Simulation summary

PBEsol predicts that Mg2BeHgS4 [R3m] has an effective mass of electrons of 0.25 mₑ.
r²SCAN predicts that V2AuCu [P4mm] (remark: doubtful) has a 300 K lattice-scattering resistivity in the basal plane of 69.96 μΩ·cm, a phonon contribution to the c-axis resistivity at 300 K of 117.7 μΩ·cm, an EPC constant λ of 1.466 and an electron mean free path at 300 K of 1.311 nm.
HSE06 predicts that Lu3Ni2Au [P4/mmm] has a bulk modulus of 96 GPa.
r²SCAN gives ordered Mg0.375Hg0.625S0.625Te0.375 [P3m1] a density ρ of 5.939 g/cm3, an average nearest-neighbor distance ⟨dNN⟩ of 2.602 Å, a unit-cell parameter a of 4.315 Å, a unit cell dimension c of 28.07 Å and a Hg-site bond length averaged over the 4 nearest neighbours of 2.675 Å.
HSE06 predicts that CaMg2Cu3 [P4/mmm] has a ΔHf of -0.04 eV atom⁻¹.
BEEF-vdW gives ZrMoN [Pmn2_1] (with the lattice vectors of TiMoN) a calculated band-gap energy of 0.00 eV.
LDA predicts that HfNi2Cu [I4/mmm] has a mean density of states in a window of roughly ±0.2 eV centred on EF of 0.371 states/eV per atom and a mean magnitude of the group velocity on the Fermi surface of 4.875 10⁵ m/s.
GW (G0W0@PBE) predicts that CsYHgBr6 [P312] (external pressure of 2 GPa) has a calculated band-gap energy of 3.53 eV.